Simulation summary

| Formula | Space group | Functional | Remark | Result |
|---|---|---|---|---|
| SrSnS3 | C2/m | r2SCAN | doubtful | harmonic average of the effective mass of holes over crystal directions 0.634 m0 |
| monoclinic Ca3Pb2Se6Sn | C2/m, No. 12 | r2SCAN | - | harmonic average of the effective mass of holes over crystal directions 0.093 m0; mixing enthalpy with respect to P4/mmm CaPbSe2 and P4/mmm CaSnSe2 0.810 meV/atom |
| hexagonal CuS7Y3Zr | P63mc, No. 186 | r2SCAN | doubtful | harmonic average of the effective mass of holes over crystal directions 1.813 m0 |
| KRbLaYTe4 | P2/m | PBEsol | - | harmonic average of the effective mass of holes over crystal directions 0.391 m0; Hill shear modulus 16.16 GPa; aggregate Young's modulus Y (VRH) 40.71 GPa; highest Γ-point phonon frequency of the simulation cell 163.4 cm^-1; mixing enthalpy with respect to P2/m Rb2LaYTe4 and P2/m K2LaYTe4 6.274 meV/atom; VRH Poisson's ratio 0.260 |
| trigonal AlN2Y | P3m1, No. 156 | LDA | - | harmonic average of the effective mass of holes over crystal directions 1.717 m0 |
| In4Al3P6Sb | Cm | PBEsol | - | harmonic average of the effective mass of holes over crystal directions 0.219 m0; Hill shear modulus 34.95 GPa; aggregate Young's modulus Y (VRH) 89.85 GPa; VRH Poisson's ratio 0.285; hardness (Vickers, empirical estimate) 5.278 GPa |
| monoclinic K2S4SbSc | P2/m, No. 10 | LDA | - | harmonic average of the effective mass of holes over crystal directions 0.601 m0 |
| monoclinic F4K2O2W | C2/m, No. 12 | optB88-vdW | doubtful | harmonic average of the effective mass of holes over crystal directions 5.744 m0 |
| monoclinic ClHORb2 | P21/m, No. 11 | PBEsol | doubtful | harmonic average of the effective mass of holes over crystal directions 7.714 m0 |
| triclinic BiBr5IInK2 | P1, No. 1 | PBEsol | - | harmonic average of the effective mass of holes over crystal directions 0.259 m0; Hill shear modulus 4.57 GPa; aggregate Young's modulus Y (VRH) 12.47 GPa; highest Γ-point phonon frequency of the simulation cell 142.9 cm^-1; mixing enthalpy with respect to R3 K2InBiBr6 and R3 K2InBiI6 0.849 meV/atom; VRH Poisson's ratio 0.364 |
| trigonal HgMgS3Zn | P3m1, No. 156 | HLE17 | - | harmonic average of the effective mass of holes over crystal directions 0.589 m0 |
| Ba2Ca2As2O | I4/mmm | r2SCAN-L | - | harmonic average of the effective mass of holes over crystal directions 0.309 m0 |
| YLuV2O8 | I-4m2 | r2SCAN+D3(BJ)-ATM | - | harmonic average of the effective mass of holes over crystal directions 4.997 m0 |
| tetragonal NaRbSe | P4/nmm, No. 129 | LDA | doubtful | harmonic average of the effective mass of holes over crystal directions 1.473 m0 |
| monoclinic AsNa2O4Y | P2/m, No. 10 | vdW-DF2 | - | harmonic average of the effective mass of holes over crystal directions 1.129 m0; Hill shear modulus 51.05 GPa; aggregate Young's modulus Y (VRH) 127.1 GPa; VRH Poisson's ratio 0.245; polycrystalline longitudinal sound velocity 6.060 km s⁻¹ |
| tetragonal AgIn2LiS4 | I-4, No. 82 | r2SCAN | - | harmonic average of the effective mass of holes over crystal directions 0.562 m0 |
| monoclinic Ba2PbSSe3Sn | Pm, No. 6 | optB86b-vdW | doubtful | harmonic average of the effective mass of holes over crystal directions 0.397 m0 |
| orthorhombic Li3Na3Po2Te | Imm2, No. 44 | optB86b-vdW | - | harmonic average of the effective mass of holes over crystal directions 0.476 m0 |
| orthorhombic Al3BP3Sb | Amm2, No. 38 | PBEsol | - | harmonic average of the effective mass of holes over crystal directions 0.293 m0; Hill shear modulus 50.26 GPa; aggregate Young's modulus Y (VRH) 126.4 GPa; VRH Poisson's ratio 0.258; hardness (Vickers, empirical estimate) 7.589 GPa |
| tetragonal Al8NP7 | P-4m2, No. 115 | optB88-vdW | - | harmonic average of the effective mass of holes over crystal directions 0.514 m0 |
| rhombohedral Al4InN5 | R3m, No. 160 | r2SCAN | - | harmonic average of the effective mass of holes over crystal directions 0.752 m0 |
| trigonal HfO6Sc2Sr | P-3m1, No. 164 | LDA | doubtful | harmonic average of the effective mass of holes over crystal directions 1.628 m0 |
| tetragonal GeMg4Se5 | I4/m, No. 87 | PBEsol | - | harmonic average of the effective mass of holes over crystal directions 0.214 m0; Hill shear modulus 41.97 GPa; aggregate Young's modulus Y (VRH) 103.7 GPa; VRH Poisson's ratio 0.235; polycrystalline longitudinal sound velocity 5.158 km s⁻¹ |
| CaZn2P2 | P-3m1 | PBEsol+SOC | - | harmonic average of the effective mass of holes over crystal directions 0.228 m0 |